orthorhombic strontium lutetium oxide [Pnma, no. 62] by DFT-PBEsol => mean atomic volume 14 A^3/atom
spinel LiInCr4O8 by r²SCAN+U => volume expansion on Li insertion, relative to the empty host 0.8 %, average voltage for complete lithium deintercalation 4.68 V, average binding energy of the Li atoms 4.68 eV/atom, E_hull of the fully Li-depleted phase (that phase excluded from the hull) 95 meV per atom, energy above hull after full Li removal 95 meV per atom
rhombohedral NaGeCl3 [R3c, no. 161] by G0W0@r²SCAN, before the exciton => calculated fundamental gap from G0W0 without electron–hole interaction 5.84 eV
monoclinic Si3TeO8 [C2, no. 5] by DFT-r2SCAN => mean atomic volume 15 A^3/atom
tetragonal Ca2Sn2Ge3O12 [I4_1/acd, no. 142] by r²SCANh => calculated band gap Eg 4.1 eV
cubic barium orthotellurate [Fm-3m, no. 225] by DFT-r2SCAN => mean atomic volume 17 A^3/atom
rhombohedral NbSCl [R3m, no. 160] by DFT-HSE06 => calculated band gap Eg 1.1 eV
Ca2NiMnO6 [P21/c] by DFT-PBE => heat of formation -1.9 eV/atom